Task: estimate the r²SCAN shifted to the HSE06 gap result for Li₂MgNpSe₄ [P2/m].
Answer: calculated absorption edge offset above Eg 0.26 eV, direct absorption onset at α = 10 μm⁻¹ 2.37 eV, direct optical absorption coefficient α at λ = 589 nm 0.38 per μm and limiting efficiency of a 0.5-micrometre-thick solar cell based on the direct absorption spectrum 17.1 %

Q: What does r²SCAN+rVV10 give for Y2InAs [Cmcm]?
A: The Drude plasma energy ħΩ_p is 2.87 eV, the Fermi-surface rms average of vF is 3.92 ×10⁵ m/s, the ρλ is 25.3 ×10⁻¹⁶ Ω m², the ωp,min is 1.53 eV, the ħω_p (max) is 3.59 eV and the ρλ product along the best axis is 17.6 ×10⁻¹⁶ Ω m².

Q: What does r²SCAN+rVV10 give for K₆Na₃GaSb₄ [P6₃/mmc]?
A: The principal EFG component Vzz at the K site is 1.50 ×10²¹ V/m², the EFG asymmetry parameter η at the K site is 0.06, the K NQCC (absolute value) is 2.19 MHz, the position of the highest-frequency peak in the potassium NQR spectrum is 1.09 MHz, the principal EFG component Vzz at the Na site is -0.39 ×10²¹ V/m² and the EFG asymmetry parameter η at the Na site is 0.96.

Q: What does DFT-r2SCAN give for Mg₅AgGa₂ [Pbam]?
A: The reflectivity (450 nm) is 80 %, the reflectivity (550 nm) is 81 %, the reflectivity (633 nm) is 81 % and the reflectivity (650 nm) is 80 %.

Q: What does DFT-r2SCAN give for Sr3PdPt8 [R-3m]?
A: The σ_abs/V for a small spherical nanoparticle in water at λ = 400–700 nm is 18 μm²/μm³ and the σ_abs/V for a small spherical nanoparticle in water at λ = 700–1350 nm is 4.0 μm²/μm³.

Q: What does r²SCAN+rVV10 give for LiBaBiS₃ [P2₁/m]?
A: The energy above the hull (EAH) is 25 meV per atom, the E_coh is 4.01 eV atom⁻¹, the theoretical density is 4.90 g/cm³ and the DFT+SOC formation energy is -1.344 eV atom⁻¹.

Q: What does r²SCAN+U give for SrUNbO₆ [P3̄1c]?
A: The electron band mass is 9.90 m₀.

Task: estimate the DFT-r2SCAN result for Na₂Tc₃O₇ [P1̄].
Answer: average Bader volume of Na 9.0 Å3, average Bader volume of Tc 10.4 Å3 and average Bader volume of O 14.0 Å3